Simulation summary

formula; symmetry; functional; remark; result
YGaO2S; P4mm; HSE06; -; electron effective mass 0.27 electron masses
Li3Au3H4F2; Cm; PBEsol; doubtful; "mean electronic relative permittivity 11.79; long-wavelength refractive index (mean over directions) 3.433"